Calculated properties

We ran HISS + one-dimensional multiphonon theory with HSE06 coupling on Cr on La's site in hexagonal La2O3 (P-3m1) (net spin 1 μB at charge +4 and 0 μB at charge +3) (remark: an unsure charge correction; the host also self-traps holes; the repulsion is overstated; such values missed their lab check badly, and real capture can be far faster) and found that its hole capture cross section by direct multiphonon emission at 300 K for the defect in charge state +3 is 5.6e-20 cm².

When Re substituted at the Ti position in non-crystalline TiSi (mean over sites) is calculated with PBEsol on r2SCAN geometries (remark: not checked against measurements; a learned potential made the glass), the site-substitution energy against elemental bulk Re and Ti is 0.96 eV.

We ran DD-PBE0 on Si self-diffusion in bulk diamond-cubic Si (charge 0) (remark: not checked against measurements; not relaxed in its magnetic state) and found that its migration barrier of the Si vacancy is 0.33 eV.

When N substituting for O, with H added, near the a-Al₂O₃/a-InGaZnO₄ interface (0.2 Å into the amorphous InGaZnO4 from interface 1) is calculated with DFT (r2SCAN) (remark: one site in one model; shallow levels aren't counted; the passivant doesn't stay bonded at the defect; includes a wider rearrangement of the stack; a more oxidized form may be more stable; its depth differs with its charge), the stable charge state q at EF = EV (amorphous InGaZnO₄) is 6 e and the stable charge q with the Fermi energy at the amorphous InGaZnO₄ conduction-band edge is 0.00 e.